Calculated properties

AlW3 (Pm-3n) by WC -> density of states N(E) averaged over approximately E_F ± 0.2 eV 0.416 states/eV per atom
TaZrC2 (P4/mmm), -0.8% biaxial strain parallel to (001) by LDA -> density of states N(E) averaged over approximately E_F ± 0.2 eV 0.285 states/eV per atom, Fermi velocity averaged over the Fermi surface 7.457 10⁵ m/s